Formula	Space group	Method	Result
tetragonal ordered Cs₀.₅Rb₀.₅Br	P4/mmm, #123	r2SCAN+rVV10	energy above hull (E_hull) 36 meV atom⁻¹; cohesive energy E_c 3.13 eV atom⁻¹; density ρ 3.57 g/cm³
orthorhombic K₂CuSb	Cmcm, #63	r2SCAN+rVV10	energy above hull (E_hull) 30 meV atom⁻¹; cohesive energy E_c 2.58 eV atom⁻¹; density ρ 3.46 g/cm³; ΔH_f (incl. SOC) -0.390 eV atom⁻¹